Sc4AlN5 (C2/m), neutral Sc vacancy (site 1 of 2), 30-atom cell, from the pure elements
functional: DFT (PBE)
defect formation enthalpy ΔHf: 8.80 eV

Nb6AlIn (Pm-3), neutral Al vacancy, 32-atom cell, from the pure elements
functional: PET-OMAD-S (machine-learned potential)
defect formation enthalpy ΔHf: 3.67 eV